Relaxed structures from a DFT study of N on B's site at the perfect screw dislocation in BN (F-43m)

They can include metastable forms and reference structures, such as a clean host or a free molecule. Learned potentials proposed many of the starting structures, and made any amorphous part.

The defect in the dipole's cell (B287N289), relaxed in r2SCAN:
576
Lattice="13.5706 -12.5353 1.2763 13.1723 12.5353 -1.2763 0 0 10.2107" pbc="T T T"
N 7.885 5.993 -0.596
B 9.376 6.502 -0.473
N 10.876 3.889 -0.353
N 16.782 6.031 -0.365
B 18.264 6.556 -0.44
N 9.378 8.048 -0.45
N 15.312 3.938 -0.283
B 12.349 4.425 -0.313
B 16.779 4.477 -0.341
N 12.345 5.986 -0.336
B 13.817 6.525 -0.314
N 13.813 8.086 -0.287
B 10.853 8.581 -0.338
B 15.282 8.624 -0.282
N 10.852 10.135 -0.254
N 13.87 1.83 -0.162
B 15.317 2.379 -0.206
N 15.265 10.189 -0.203
B 12.304 10.68 -0.172
N 12.478 -0.286 0.03
B 9.506 0.195 0.009
B 25.095 0.224 0.001
B 2.739 0.285 0.022
B 13.915 0.263 -0.022
B 16.974 -1.807 0.223
N 8.152 -0.386 0.243
B 7.048 0.387 0.244
N 2.705 1.852 0.168
N 11.051 -2.398 0.252
B 4.156 2.398 0.253
N 4.158 3.953 0.344
B 19.958 -3.897 0.538
N 19.962 -2.333 0.512
B 8.085 -1.859 0.478
N 7.129 1.864 0.509
B 22.01 2.315 0.477
N 22.002 3.885 0.505
B 5.637 4.476 0.464
B 7.133 6.532 0.615
B 6.577 -3.901 0.76
N 6.574 -2.337 0.81
B 21.487 -1.855 0.803
N 20.468 1.83 0.762
B 8.648 2.332 0.794
N 8.639 3.893 0.767
B 19.008 4.474 0.81
N 10.121 5.972 0.848
N 19.011 6.025 0.787
N 5.088 -4.42 0.858
N 17.53 3.947 0.918
B 10.127 4.413 0.867
B 11.599 6.503 0.921
B 16.037 6.547 0.936
N 11.597 8.061 0.949
N 21.583 -0.396 0.989
B 17.515 2.397 1.024
N 13.099 3.909 0.994
B 14.566 4.45 0.987
N 14.563 6.011 0.961
N 16.032 8.109 0.96
B 13.065 8.601 1.002
B 3.55 -1.807 1.081
B 20.432 0.325 1.098
N 11.659 1.801 1.077
N 16.074 1.862 1.099
B 13.114 2.344 1.075
N 13.054 10.163 1.081
B 14.508 10.706 1.118
N 25.85 -0.29 1.241
N 10.291 -0.318 1.341
N 14.691 -0.252 1.288
N 3.496 -0.234 1.251
B 11.717 0.227 1.264
B 22.891 0.186 1.254
B 0.543 0.255 1.29
B 4.921 0.323 1.333
B 16.133 0.31 1.257
B 14.721 -1.822 1.438
N 11.859 -10.736 1.469
B 13.316 -10.195 1.471
N 13.261 -2.367 1.469
B 10.301 -1.878 1.524
N 4.904 1.879 1.527
N 13.299 -8.627 1.553
B 14.768 -8.088 1.561
N 14.765 -6.524 1.589
B 11.8 -6.034 1.631
B 16.24 -5.988 1.617
N 11.799 -4.473 1.603
N 16.238 -4.421 1.596
B 13.271 -3.933 1.551
B 17.721 -3.891 1.647
N 17.72 -2.316 1.579
N 22.793 1.776 1.596
B 10.324 -8.128 1.683
N 10.319 -6.565 1.704
N 8.839 -2.42 1.699
B 19.268 -1.819 1.729
N 19.343 -0.331 1.708
B 6.364 2.41 1.711
N 19.212 -6.51 1.766
B 8.83 -3.952 1.77
N 6.386 3.944 1.788
B 7.33 -6.003 1.943
N 20.707 -4.453 1.893
B 21.251 4.432 1.869
N 7.331 -4.446 1.952
N 19.754 3.939 2.033
B 7.884 4.438 1.958
N 7.885 5.99 1.959
B 22.206 -3.955 2.066
N 22.218 -2.432 2.135
B 19.732 2.392 2.101
B 9.376 6.5 2.082
B 18.265 6.553 2.112
N 9.378 8.045 2.108
B 4.337 -3.897 2.195
B 5.787 -1.795 2.247
N 9.425 1.779 2.228
N 10.876 3.888 2.2
B 12.349 4.424 2.24
B 16.783 4.469 2.216
N 12.344 5.986 2.217
N 16.784 6.027 2.186
B 13.817 6.525 2.239
B 10.852 8.579 2.217
N 4.318 -2.327 2.277
B 23.672 -1.88 2.306
N 18.277 1.856 2.273
B 10.892 2.319 2.279
N 15.314 3.934 2.271
N 13.812 8.086 2.265
B 15.282 8.624 2.271
N 10.85 10.133 2.303
N 13.872 1.828 2.391
B 15.323 2.374 2.358
N 15.265 10.189 2.35
B 12.302 10.68 2.382
N 1.299 -0.261 2.527
N 23.671 -0.322 2.484
N 5.696 -0.206 2.532
B 13.922 0.261 2.532
B 18.322 0.287 2.537
N 12.481 -0.287 2.579
N 16.878 -0.236 2.568
B 9.505 0.195 2.561
B 25.087 0.222 2.561
B 2.738 0.285 2.575
N 14.071 -10.711 2.706
B 15.525 -10.167 2.743
B 12.506 -1.854 2.722
N 2.705 1.852 2.721
B 11.088 -10.221 2.821
N 15.514 -8.603 2.827
N 14.014 -4.449 2.84
B 15.485 -3.911 2.837
N 11.051 -2.399 2.803
N 15.469 -2.345 2.758
B 16.933 -1.809 2.757
N 8.152 -0.386 2.795
B 7.048 0.387 2.797
B 4.156 2.398 2.806
N 11.073 -8.649 2.902
B 12.549 -8.114 2.861
B 16.983 -8.065 2.884
N 12.544 -6.55 2.886
N 16.982 -6.507 2.916
B 14.018 -6.013 2.864
B 11.053 -3.956 2.89
N 4.157 3.952 2.897
B 9.573 -6.037 3.026
B 18.463 -5.983 2.996
N 9.576 -4.486 3.004
N 18.462 -4.428 2.983
B 8.085 -1.86 3.03
B 22.007 2.317 3.03
B 5.636 4.475 3.017
B 19.961 -3.925 3.107
N 19.967 -2.392 3.088
N 7.129 1.863 3.062
N 22.004 3.888 3.059
N 8.081 -6.544 3.15
B 7.134 6.527 3.174
B 6.577 -3.901 3.313
N 20.483 1.847 3.308
B 8.648 2.331 3.347
N 8.639 3.893 3.321
N 19.012 6.024 3.339
N 5.088 -4.421 3.411
N 6.574 -2.338 3.363
B 21.468 -1.872 3.365
B 10.126 4.413 3.42
B 19.01 4.469 3.358
N 10.121 5.971 3.402
B 20.377 0.332 3.494
N 13.098 3.909 3.546
N 17.53 3.947 3.473
B 14.566 4.449 3.539
N 14.563 6.011 3.512
B 11.599 6.503 3.474
B 16.037 6.546 3.487
N 11.597 8.061 3.503
N 16.032 8.108 3.511
B 3.55 -1.807 3.633
N 21.523 -0.402 3.571
N 11.658 1.8 3.628
N 16.075 1.851 3.649
B 13.114 2.343 3.627
B 17.53 2.387 3.56
B 13.065 8.601 3.554
N 13.053 10.163 3.635
B 14.508 10.706 3.671
N 14.671 -0.26 3.848
N 25.848 -0.29 3.797
N 3.496 -0.234 3.804
B 11.717 0.227 3.814
B 22.862 0.183 3.814
B 0.542 0.255 3.844
B 16.114 0.284 3.8
N 10.291 -0.319 3.892
B 4.92 0.323 3.886
N 11.855 -10.738 4.023
B 13.313 -10.196 4.024
N 13.254 -2.371 4.023
B 14.71 -1.829 3.987
N 19.049 -0.235 3.963
N 13.297 -8.629 4.106
B 14.766 -8.09 4.113
N 14.762 -6.527 4.142
N 16.23 -4.429 4.149
B 13.266 -3.936 4.104
N 17.688 -2.336 4.123
B 10.3 -1.879 4.076
N 4.904 1.879 4.079
B 10.322 -8.128 4.236
B 11.798 -6.035 4.184
B 16.236 -5.991 4.169
N 11.797 -4.474 4.156
B 17.708 -3.901 4.196
B 19.165 -1.809 4.188
N 22.788 1.775 4.152
N 10.318 -6.565 4.257
N 19.211 -6.512 4.321
B 8.83 -3.952 4.322
N 8.838 -2.42 4.251
B 6.364 2.41 4.264
N 6.387 3.944 4.341
B 21.253 4.435 4.42
B 7.33 -6.003 4.495
N 20.707 -4.461 4.453
N 7.331 -4.446 4.504
B 7.884 4.437 4.513
N 7.884 5.991 4.514
B 22.205 -3.956 4.622
N 19.757 3.939 4.586
B 9.375 6.5 4.636
B 4.337 -3.897 4.747
N 22.213 -2.428 4.693
B 19.739 2.394 4.651
N 16.783 6.03 4.737
B 18.265 6.554 4.663
N 9.376 8.048 4.662
N 4.318 -2.327 4.829
B 5.787 -1.795 4.799
N 9.425 1.779 4.78
N 18.27 1.878 4.846
B 10.891 2.318 4.831
N 10.875 3.888 4.752
N 15.312 3.934 4.821
B 12.349 4.424 4.791
B 16.783 4.471 4.762
N 12.345 5.986 4.769
B 13.817 6.525 4.79
N 13.813 8.086 4.817
B 10.852 8.58 4.77
B 15.283 8.624 4.822
B 23.669 -1.881 4.86
N 13.868 1.827 4.941
B 15.322 2.371 4.902
N 10.848 10.135 4.856
N 15.266 10.19 4.902
B 12.302 10.68 4.935
N 23.66 -0.321 5.037
N 1.298 -0.261 5.08
N 12.472 -0.288 5.132
N 5.696 -0.206 5.085
N 16.857 -0.236 5.136
B 9.505 0.194 5.113
B 25.084 0.223 5.112
B 2.738 0.285 5.128
B 13.91 0.258 5.082
B 18.287 0.318 5.088
N 14.07 -10.711 5.259
B 15.524 -10.168 5.296
N 15.462 -2.347 5.311
B 12.502 -1.855 5.274
B 16.919 -1.808 5.308
N 8.152 -0.386 5.347
B 7.047 0.387 5.349
N 2.705 1.852 5.273
B 11.086 -10.222 5.373
N 15.513 -8.603 5.38
B 12.548 -8.115 5.414
B 16.982 -8.065 5.437
N 12.543 -6.551 5.439
B 14.017 -6.014 5.417
N 14.011 -4.45 5.393
B 11.051 -3.956 5.443
B 15.481 -3.913 5.389
N 11.048 -2.399 5.357
B 4.156 2.399 5.358
N 4.158 3.954 5.449
N 11.072 -8.65 5.455
N 16.982 -6.507 5.469
B 18.463 -5.982 5.548
N 18.46 -4.422 5.534
B 9.573 -6.036 5.579
N 9.575 -4.486 5.557
B 19.95 -3.905 5.644
N 19.946 -2.345 5.609
B 8.085 -1.86 5.583
N 7.129 1.863 5.615
B 22.017 2.327 5.578
N 22.008 3.893 5.611
B 5.637 4.476 5.57
N 8.082 -6.543 5.703
B 7.131 6.536 5.724
B 6.577 -3.901 5.865
N 6.574 -2.337 5.915
B 21.456 -1.862 5.912
N 20.494 1.862 5.87
B 8.648 2.331 5.9
N 8.639 3.893 5.874
B 19.008 4.476 5.907
N 19.012 6.027 5.891
N 5.089 -4.42 5.963
N 17.525 3.959 6.025
B 10.127 4.412 5.972
N 10.121 5.971 5.954
B 11.6 6.503 6.026
B 16.036 6.549 6.037
N 21.521 -0.387 6.131
B 20.417 0.385 6.136
B 17.52 2.407 6.103
N 13.097 3.91 6.097
B 14.564 4.451 6.087
N 14.562 6.012 6.064
N 11.599 8.06 6.054
N 16.032 8.11 6.063
B 13.067 8.6 6.106
B 3.551 -1.806 6.185
N 11.655 1.8 6.18
N 16.066 1.858 6.198
B 13.11 2.344 6.176
N 13.056 10.163 6.186
B 14.51 10.706 6.222
N 25.844 -0.29 6.349
B 16.095 0.289 6.345
N 10.289 -0.319 6.446
N 14.66 -0.258 6.401
N 3.497 -0.234 6.357
N 19.07 -0.206 6.443
B 11.713 0.227 6.367
B 22.874 0.191 6.364
B 0.542 0.256 6.396
B 4.921 0.323 6.438
B 14.705 -1.828 6.538
N 11.855 -10.737 6.576
B 13.314 -10.196 6.576
N 13.252 -2.372 6.577
B 10.299 -1.879 6.63
N 4.905 1.879 6.632
N 13.298 -8.628 6.659
B 14.767 -8.09 6.666
N 14.763 -6.526 6.695
B 11.799 -6.034 6.736
B 16.237 -5.99 6.722
N 11.797 -4.474 6.71
N 16.231 -4.426 6.702
B 13.266 -3.936 6.657
B 17.709 -3.896 6.749
N 17.689 -2.325 6.673
B 19.159 -1.792 6.722
N 22.794 1.78 6.703
B 10.325 -8.125 6.788
N 10.319 -6.563 6.81
N 8.838 -2.419 6.804
B 6.364 2.41 6.817
N 19.212 -6.508 6.873
B 8.83 -3.951 6.875
N 6.387 3.946 6.893
B 7.331 -6.001 7.046
N 20.701 -4.44 7.001
B 21.256 4.44 6.971
N 7.332 -4.445 7.057
N 19.755 3.949 7.139
B 7.884 4.439 7.064
N 7.884 5.995 7.063
B 22.201 -3.949 7.173
N 22.203 -2.416 7.245
B 19.733 2.417 7.204
B 9.376 6.501 7.185
B 18.264 6.557 7.215
N 9.378 8.049 7.209
B 4.337 -3.896 7.299
N 9.425 1.779 7.333
N 10.876 3.888 7.305
B 12.349 4.424 7.344
B 16.777 4.484 7.309
N 12.345 5.986 7.321
N 16.781 6.036 7.289
B 13.818 6.525 7.343
B 10.854 8.58 7.32
N 4.319 -2.326 7.381
B 23.667 -1.878 7.412
B 5.788 -1.795 7.351
N 18.262 1.893 7.382
B 10.891 2.319 7.383
B 15.31 2.38 7.445
N 15.308 3.94 7.37
N 13.814 8.086 7.37
B 15.283 8.624 7.375
N 10.853 10.135 7.403
N 13.862 1.83 7.491
N 15.266 10.19 7.455
B 12.306 10.68 7.484
N 1.3 -0.261 7.631
N 23.653 -0.318 7.591
N 5.697 -0.206 7.637
B 13.904 0.261 7.631
B 18.272 0.34 7.583
N 12.47 -0.287 7.686
N 16.852 -0.225 7.666
B 9.505 0.195 7.666
B 25.085 0.225 7.666
B 2.74 0.285 7.679
N 14.071 -10.711 7.812
B 15.525 -10.167 7.849
B 12.503 -1.854 7.828
N 2.706 1.853 7.826
B 11.092 -10.219 7.926
N 15.514 -8.602 7.933
N 14.014 -4.448 7.946
B 15.484 -3.911 7.943
N 11.05 -2.399 7.911
N 15.466 -2.342 7.865
B 16.92 -1.8 7.857
N 8.152 -0.386 7.901
B 7.048 0.387 7.902
B 4.157 2.399 7.911
N 11.075 -8.647 8.007
B 12.55 -8.114 7.967
B 16.983 -8.064 7.99
N 12.545 -6.549 7.992
N 16.983 -6.504 8.022
B 14.019 -6.012 7.97
B 11.053 -3.955 7.997
N 4.158 3.954 8.002
B 9.575 -6.034 8.131
B 18.465 -5.979 8.102
N 9.576 -4.485 8.11
N 18.461 -4.415 8.087
B 8.085 -1.859 8.136
B 22.026 2.334 8.13
B 5.637 4.477 8.122
B 19.947 -3.894 8.198
N 19.935 -2.31 8.169
N 7.129 1.864 8.167
N 22.009 3.895 8.163
N 8.083 -6.541 8.256
B 7.132 6.537 8.273
B 6.577 -3.9 8.418
N 20.49 1.879 8.423
N 8.639 3.894 8.425
N 19.012 6.028 8.445
N 5.089 -4.419 8.516
N 6.574 -2.337 8.468
B 21.45 -1.854 8.471
B 8.648 2.332 8.452
B 10.127 4.413 8.524
B 19.006 4.48 8.46
N 10.121 5.972 8.505
B 17.492 2.438 8.617
N 17.518 3.971 8.57
B 14.564 4.452 8.641
N 14.563 6.012 8.618
B 11.6 6.503 8.578
B 16.036 6.549 8.592
N 11.599 8.061 8.606
N 16.032 8.11 8.618
B 3.551 -1.806 8.738
N 21.492 -0.374 8.691
B 20.406 0.423 8.721
N 11.657 1.801 8.735
N 16.055 1.87 8.736
B 13.111 2.345 8.73
N 13.098 3.91 8.651
B 13.067 8.601 8.659
N 13.055 10.163 8.738
B 14.509 10.707 8.775
N 14.663 -0.253 8.949
N 25.852 -0.289 8.896
N 3.497 -0.234 8.909
B 11.715 0.228 8.922
B 22.871 0.197 8.923
B 0.546 0.256 8.946
B 16.084 0.309 8.869
N 10.29 -0.318 9
N 18.987 -0.14 8.966
B 4.921 0.323 8.99
N 11.857 -10.737 9.128
B 13.316 -10.195 9.129
N 13.26 -2.368 9.131
B 14.715 -1.821 9.092
N 13.299 -8.627 9.211
B 14.768 -8.088 9.219
N 14.765 -6.523 9.248
B 13.27 -3.933 9.21
N 17.701 -2.319 9.234
B 10.3 -1.878 9.183
N 4.905 1.879 9.184
B 10.328 -8.122 9.341
B 11.801 -6.032 9.289
B 16.239 -5.988 9.276
N 11.8 -4.472 9.263
N 16.236 -4.421 9.255
B 17.715 -3.898 9.307
B 19.16 -1.8 9.322
N 22.794 1.778 9.253
N 10.321 -6.562 9.363
N 19.212 -6.507 9.424
B 8.831 -3.951 9.428
N 8.839 -2.419 9.357
B 6.364 2.41 9.369
N 6.387 3.945 9.445
N 20.704 -4.441 9.547
B 21.255 4.435 9.527
B 7.331 -6.001 9.6
N 7.332 -4.445 9.61
B 7.884 4.439 9.615
B 22.206 -3.949 9.719
N 19.746 3.938 9.695
N 22.218 -2.421 9.784
B 19.751 2.404 9.761
B 4.337 -3.896 9.853
N 4.319 -2.326 9.934
B 5.787 -1.795 9.904
N 9.426 1.779 9.886
N 18.216 1.914 9.879
B 10.892 2.319 9.937
B 23.678 -1.877 9.957
N 18.211 0.478 10.017
N 23.68 -0.319 10.128
N 1.3 -0.261 10.184
N 5.697 -0.206 10.19
N 16.882 -0.157 10.161
N 14.073 -10.71 10.364
B 15.526 -10.167 10.401
N 15.491 -2.319 10.419
B 12.507 -1.853 10.382
B 11.093 -10.219 10.48
N 15.515 -8.602 10.485
B 12.551 -8.113 10.52
B 16.984 -8.064 10.542
N 12.546 -6.547 10.545
B 14.022 -6.01 10.523
N 14.02 -4.441 10.498
B 11.054 -3.955 10.549
B 15.495 -3.905 10.498
N 11.075 -8.648 10.56
N 16.984 -6.504 10.574
N 18.465 -4.418 10.639
B 9.575 -6.035 10.684
B 18.466 -5.979 10.655
N 9.576 -4.486 10.662
N 8.081 -6.545 10.809
